DFT results

Ga2SeS (P63mc), 2D sheet, 2 layers / r2SCAN+D3(BJ) (remark: doubtful) / electron affinity: 4.13 eV
CaPd5 intermetallic (P6/mmm), Ag replacing Pd (Ag_Pd) (8-fold site), 1 in 30 / PBEsol / substitution energy: 0.22 eV